First-principles data

Compound & Space group & Theory & Result \\
\hline
triclinic CuAg$_{3}$Sn$_{2}$S$_{4}$Se$_{2}$ & P1 & DFT (r2SCAN) & mean distance from Cu to its 4 nearest neighbours 2.336 Å \\
monoclinic ordered CuAlS$_{1.5}$Te$_{0.5}$ & C2 & DFT (r2SCAN) & mean distance from Cu to its 4 nearest neighbours 2.386 Å \\
CuSnS3 & P21/m & rev-vdW-DF2 & mean distance from Cu to its 4 nearest neighbours 2.323 Å \\
monoclinic Cu$_{3}$AgCd$_{2}$Ge$_{2}$Te$_{8}$ & C2 & DFT-PBEsol & mean distance from Cu to its 4 nearest neighbours 2.548 Å; mean distance from Ag to its 4 nearest neighbours 2.705 Å \\
monoclinic Y$_{2}$CuAgSe$_{4}$ & Pm & DFT (r2SCAN) & mean distance from Cu to its 4 nearest neighbours 2.496 Å; mean distance from Ag to its 4 nearest neighbours 2.644 Å \\